Simulation summary

tetragonal TiTaNbRu3 (space group P4mm), neutral Ta antisite on the Ru site (TaRu) (next to 4 Nb, 5 Ru and 4 Ta), 24-atom supercell by HSE06 → electronic DOS in a window of about ±0.4 eV centered on the Fermi energy 0.485 states/eV per atom
L12 PdCu3 (space group Pm-3m), Zr substituting for Pd, 1 in 8 by PBEsol → electronic DOS in a window of about ±0.4 eV centered on the Fermi energy 0.401 states/eV per atom
TaMo3Ge7Si (space group Pm) by r2SCAN → electronic DOS in a window of about ±0.4 eV centered on the Fermi energy 0.224 states/eV per atom
monoclinic PtNb2S4Se2 (space group C2/m), neutral Nb-site vacancy (VNb), 27-atom supercell by mTASK → electronic DOS in a window of about ±0.4 eV centered on the Fermi energy 0.181 states/eV per atom
monoclinic Pd4BiP (space group Cm) by PBEsol → electronic DOS in a window of about ±0.4 eV centered on the Fermi energy 0.364 states/eV per atom
monoclinic HfPtSi (space group P2_1/m) by TM → electronic DOS in a window of about ±0.4 eV centered on the Fermi energy 0.278 states/eV per atom
monoclinic Ta3MoAs4P4 (space group Cm), neutral As-site vacancy (VAs) (site 2 of 4), 36-atom supercell by HSE06 → electronic DOS in a window of about ±0.4 eV centered on the Fermi energy 0.140 states/eV per atom
monoclinic Ti5Mo5Ge3Si3 (space group Cm), Mn-on-Ti substitution (MnTi) (next to 2 Ge, 2 Mo, 3 Si and 4 Ti), 1 in every 10 substituted by HSE06 → electronic DOS in a window of about ±0.4 eV centered on the Fermi energy 0.383 states/eV per atom, spin polarisation of the electronic states near the Fermi level 3.03 %, net spin magnetisation per cell 4.029 μ_B, largest local magnetic moment (spin contribution) 4.002 μ_B
Sr3MgY3S8 (space group R-3m), neutral C interstitial, 30-atom cell by r2SCAN → electronic DOS in a window of about ±0.4 eV centered on the Fermi energy 0.156 states/eV per atom
YbCo2 (space group Fd-3m), Ti substituting for Yb, 25% Ti by PBEsol+SOC (remark: 4f moments left out) → electronic DOS in a window of about ±0.4 eV centered on the Fermi energy 1.288 states/eV per atom, net spin magnetisation per cell 4.23 μ_B, largest local magnetic moment (spin contribution) 0.701 μ_B, maximum absolute m_orb over all atomic sites 0.060 μ_B
orthorhombic MnGaAl (space group Amm2), Zn-on-Al substitution (ZnAl) (site 1 of 2), 1 in every 12 substituted by SOGGA → electronic DOS in a window of about ±0.4 eV centered on the Fermi energy 0.593 states/eV per atom, spin polarisation of the electronic states near the Fermi level -0.01 %, net spin magnetisation per cell 14.82 μ_B, largest local magnetic moment (spin contribution) 1.478 μ_B
Ti2Cr2AlC3 MAX phase by HSE06 → electronic DOS in a window of about ±0.4 eV centered on the Fermi energy 0.176 states/eV per atom, spin polarisation of the electronic states near the Fermi level -3.90 %, largest local magnetic moment (spin contribution) 2.361 μ_B
tetragonal CaPd4P2 (space group P4_2/mnm), La-on-Ca substitution (LaCa), with 25% lanthanum by r2SCAN+SOC → electronic DOS in a window of about ±0.4 eV centered on the Fermi energy 0.511 states/eV per atom
WMo2CrN4 (space group P-6m2), neutral W vacancy, 32-atom cell by HSE06 → electronic DOS in a window of about ±0.4 eV centered on the Fermi energy 0.367 states/eV per atom
tetragonal Co2Ni3Si10 (space group I4/mmm) by WC → electronic DOS in a window of about ±0.4 eV centered on the Fermi energy 0.179 states/eV per atom
orthorhombic Au13Cu3 (space group Amm2), neutral Au-site vacancy (VAu) (site 6 of 7), 32-atom supercell by vdW-DF3-opt2 → electronic DOS in a window of about ±0.4 eV centered on the Fermi energy 0.286 states/eV per atom